First-principles data

DFT-LDA predicts that the (010) face of Ge$_4$ScZr [Amm2] (7.6 Å film) has a calculated electronic band gap of 0.00 eV. optB88-vdW predicts that the (101) face of Hf$_2$MoSi$_2$ [P4/mbm] (11.4 Å film) has a density of states within about 0.2 eV of the Fermi energy of 0.520 states/eV per atom. DFT (PBEsol) predicts that Al$_7$F$_2$Ga$_7$O$_{12}$ [P$\bar{1}$] (close pair) has a density of states within about 0.4 eV of the Fermi energy of 0.097 states/eV per atom. HSE06 hybrid DFT gives a (100) film of BaIn3Bi (about 7 Å thick, with Pb for the outermost In) (remark: doubtful) a density of states within about 0.2 eV of the Fermi energy of 0.433 states/eV per atom. PBEsol+SOC predicts that Mg5NiO6 [C2/m] has a maximum spin magnetic moment on a single atom of 1.520 μ_B and a largest orbital moment magnitude on any atom of 0.132 μ_B. r2SCAN meta-GGA predicts that the (001) face of Cd$_4$HgO$_5$ [I4/m] (4.7 Å film) has a density of states within about 0.2 eV of the Fermi energy of 0.150 states/eV per atom. optPBE-vdW predicts that W substituting for Cr in quadruple perovskite Cr$_4$Cu$_3$O$_{12}$Y (1 in 8) has a density of states within about 0.4 eV of the Fermi energy of 0.316 states/eV per atom, a spin polarisation near the Fermi level of 78.19 %, a net spin magnetization integrated over the cell of 12 μ_B and a maximum spin magnetic moment on a single atom of 2.309 μ_B. HSE06 hybrid DFT gives the (100) face of Al$_3$V$_4$ [I4/mmm] (4.7 Å film) an E$_{vac}$ − E$_F$ of 3.54 eV. DFT (PBEsol) predicts that Ga substituting for Si (site 3 of 4) in GeN$_8$Si$_4$Sn [Pm] (1 in 8) (remark: doubtful: the moment doesn't fit the electron count, so bands are partly filled on this k-mesh) has a net spin magnetization integrated over the cell of 0.669 μ_B and a maximum spin magnetic moment on a single atom of 0.182 μ_B. HSE06 hybrid DFT predicts that the (11-20) surface of PdAuCuSn2 [P3m1] (8.8 Å film) has a calculated electronic band gap of 0.00 eV. PET-OMat-S (machine-learned potential) gives the (110) face of Cl$_2$KTl [Fm$\bar{3}$m] (10.6 Å film) a surface formation energy of 0.13 J/m^2. HSE06 hybrid DFT gives CuIr$_3$Zn$_4$ [I4/mmm] a calculated electronic band gap of 0.00 eV. HSE06 hybrid DFT predicts that the (010) face of AgPtY [Cmcm] (4.8 Å film) has an E$_{vac}$ − E$_F$ of 2.58 eV. DFT-LDA gives Hf substituting for Ta in Ba$_2$O$_6$TaTi [Fm$\bar{3}$m] (1 in 4) a density of states within about 0.4 eV of the Fermi energy of 0.206 states/eV per atom. HSE06 hybrid DFT predicts that Bi substituting for Zr (site 1 of 2) in O$_8$TiZr$_3$ [Cmmm] (1 in 6) has a calculated width of the largest electronic gap close to E$_F$ of 2.012 eV and a calculated ε(lowest unoccupied) − ε(highest occupied) of 0.000 eV. HSE06 hybrid DFT gives Pb substituting for Bi in YTl2BiS4 [P2/m] (1 in 4) a calculated width of the largest electronic gap close to E$_F$ of 1.371 eV and a calculated ε(lowest unoccupied) − ε(highest occupied) of 0.000 eV. r2SCAN+rVV10 gives Te substituting for S (site 7 of 7) in Mg3Pb5S7Se [Cm] (1 in 21) an energy of substitution of 1.09 eV. DFT (PBEsol) gives a neutral missing Al atom (site 2 of 2) in Al$_4$O$_7$V [Cmcm] (48-atom cell, from the pure elements) a formation enthalpy of 2.84 eV. r2SCAN meta-GGA predicts that S$_3$SeV$_5$ [Cm] has a mean nearest-neighbour (NN) distance of selenium for a coordination number of 6 of 2.508 Å and a mean nearest-neighbour (NN) distance of sulfur for a coordination number of 6 of 2.400 Å. HSE06 hybrid DFT gives a neutral missing Cr atom in CrHf$_4$N$_5$ [R$\bar{3}$m] (40-atom cell) (remark: doubtful) a net spin magnetization integrated over the cell of 6.885 μ_B. MACE-MPA-0 (machine-learned potential) predicts that a neutral missing Sc atom (10-fold site) in BiOSc$_2$ [P4/nmm] (32-atom cell, from the pure elements) has a formation enthalpy of 1.32 eV. AM05 predicts that Zr substituting for Sc (11-fold site) in Pt$_2$Sc$_4$Zn [R$\bar{3}$m] (1 in 16) has a density of states within about 0.4 eV of the Fermi energy of 0.777 states/eV per atom. PBEsol+SOC predicts that Co substituting for Si (site 4 of 5) in silicon carbide [P3m1] (1 in 20) (remark: doubtful) has a net spin magnetization integrated over the cell of 0.001 μ_B and a maximum spin magnetic moment on a single atom of 0.011 μ_B. r2SCAN meta-GGA predicts that Pt substituting for Ni in NbNi$_3$Se$_4$ [P$\bar{4}$3m] (1 in 12) has an a of 5.539 Å, a mean distance between the dopant and its 4 nearest neighbours of 2.537 Å and a ΔV$_{atom}$/V$_{atom}$ of 1.139 %. AM05 gives the (11$\bar{2}$0) face of AgF$_2$Ni [R$\bar{3}$m] (5.8 Å film) a maximum spin magnetic moment on a single atom of 1.615 μ_B. rVV10 predicts that a two-dimensional (2D) nanosheet of lithium hexachloroiridate(IV) [R$\bar{3}$] (1 layer) has a cleavage energy E$_{cl}$ of 0.28 J/m^2. DD-r2SCANH+SOC gives a neutral O vacancy (next to 3 Bi) in AgBi2O3F [P21/m] (28-atom cell) a calculated width of the largest electronic gap close to E$_F$ of 1.902 eV and a calculated ε(lowest unoccupied) − ε(highest occupied) of 1.902 eV. r2SCAN+rVV10 gives Al substituting for Ga in chalcopyrite silver thiogallate (1 in 16) a calculated width of the largest electronic gap close to E$_F$ of 1.620 eV and a calculated ε(lowest unoccupied) − ε(highest occupied) of 1.620 eV. In experiments on undoped AgGaS2 (chalcopyrite, I-42d), the band gap is 2.69 eV (300 K, direct). PET-OMAD-S (machine-learned potential) gives Pd$_2$TiZr$_3$ [P4mm] a volume per atom of 18.5 A^3/atom. r2SCAN meta-GGA gives the (010) face of CuLa$_3$Pt [C2/m] (6.1 Å film) an E$_{vac}$ − E$_F$ of 2.83 eV. HSE06 hybrid DFT gives a neutral missing Cd atom in Cd$_2$Pb$_2$Se$_5$Sn [C2/m] (30-atom cell) (remark: doubtful) a calculated width of the largest electronic gap close to E$_F$ of 0.323 eV. r2SCAN+rVV10 predicts that the (11$\bar{2}$0) face of Co$_3$Cu [R$\bar{3}$m] (3.7 Å film) has a total magnetic moment per atom of 1.47 μB per atom.